First-principles data

With r2SCAN-D4//ωB97X-D3(BJ), we obtain for the gas-phase dissociative electron attachment e⁻ + Mg(NH2)(NEt2) → Mg(NH2)⁻ + NEt2 (remark: not checked against measurements) a thermochemical reaction threshold ΔE(0 K) of 1.85 eV. With CCSD(T)//ωB97X-D3(BJ), we obtain for the gas-phase dissociative ionization e⁻ + TiCpBr → TiBr + Cp⁺ + 2 e⁻ (remark: not checked against measurements) a thermochemical reaction threshold ΔE(0 K) of 13.31 eV. Calculations on the gas-phase dissociative ionization e⁻ + iPrOH → iPr⁺ + OH + 2 e⁻ (parent molecule: isopropanol) with CCSD(T)//ωB97X-D3(BJ) yield a thermochemical reaction threshold ΔE(0 K) of 11.44 eV. With PBE0-D3(BJ)//ωB97X-D3(BJ), we obtain for the gas-phase dissociative ionization e⁻ + Ga(SiMe3)Cl2 → Ga(SiMe3)Cl⁺ (rearranged) + Cl + 2 e⁻ (remark: not checked against measurements) a thermochemical reaction threshold ΔE(0 K) of 9.75 eV. With B2GP-PLYP-D3(BJ)//ωB97X-D3(BJ), we obtain for the gas-phase dissociative electron attachment e⁻ + AlMe(NMe3) → Al(NMe3) + CH3⁻ (remark: not checked against measurements) a thermochemical reaction threshold ΔE(0 K) of 2.93 eV. Calculations on electron-impact ion-pair formation from gas-phase NbOF giving NbF⁺ and O⁻ with PBE0-D3(BJ)//ωB97X-D3(BJ) (remark: not checked against measurements) yield a thermochemical reaction threshold ΔE(0 K) of 13.27 eV. Calculations on dissociative electron ionisation of an isolated SiHFBr molecule giving neutral SiHF, Br⁺ and 2 outgoing electrons with B2GP-PLYP-D3(BJ)//ωB97X-D3(BJ) (remark: not checked against measurements) yield a thermochemical reaction threshold ΔE(0 K) of 14.38 eV. With PBE0-D3(BJ)//ωB97X-D3(BJ), we obtain for the reaction VO(OH)(g) + e⁻ → VO⁺(g) + OH(g) + 2e⁻ (remark: not checked against measurements) a thermochemical reaction threshold ΔE(0 K) of 11.72 eV. With r2SCAN-D4//ωB97X-D3(BJ), we obtain for the dissociation of an isolated SeCl2 molecule into SeCl and Cl⁻ upon capture of a free electron (remark: not checked against measurements) a thermochemical reaction threshold ΔE(0 K) of -1.06 eV. Calculations on the gas-phase ion-pair formation e⁻ + Ta(NEt)H3 → Ta(NEt)H2⁺ + H⁻ + e⁻ with PBE0-D3(BJ)//ωB97X-D3(BJ) (remark: not checked against measurements) yield a thermochemical reaction threshold ΔE(0 K) of 9.72 eV. With r2SCAN-D4//ωB97X-D3(BJ), we obtain for the gas-phase dissociative electron attachment e⁻ + PH2(NH2) → PH(NH2)⁻ + H (remark: not checked against measurements) a thermochemical reaction threshold ΔE(0 K) of 2.60 eV. With B2GP-PLYP-D3(BJ)//ωB97X-D3(BJ), we obtain for the gas-phase dissociative electron attachment e⁻ + InMe2(NMe2) → InMe(NMe2) + CH3⁻ (remark: not checked against measurements) a thermochemical reaction threshold ΔE(0 K) of 2.71 eV. Calculations on the gas-phase dissociative ionization e⁻ + Co(C2H4)2 → Co(C2H4) + C2H4⁺ + 2 e⁻ with ωB97M-V//ωB97X-D3(BJ) (remark: not checked against measurements; unsure, as CCSD(T) disagrees; spin-contaminated; a ground state's spin is unsure) yield a thermochemical reaction threshold ΔE(0 K) of 11.89 eV. Calculations on the gas-phase dissociative electron attachment e⁻ + BH3(NCMe) → BH2(NCMe) + H⁻ (NCMe: acetonitrile) with ωB97M-V//ωB97X-D3(BJ) (remark: not checked against measurements) yield a thermochemical reaction threshold ΔE(0 K) of 2.43 eV. Calculations on the gas-phase dissociative ionization e⁻ + MoO2(OEt) → MoO(OEt)⁺ + O + 2 e⁻ with r2SCAN-D4//ωB97X-D3(BJ) (remark: not checked against measurements) yield a thermochemical reaction threshold ΔE(0 K) of 14.20 eV. Calculations on the gas-phase dissociative electron attachment e⁻ + CoO → Co + O⁻ with ωB97M-V//ωB97X-D3(BJ) (remark: not checked against measurements; unsure, as CCSD(T) disagrees) yield a thermochemical reaction threshold ΔE(0 K) of 2.59 eV.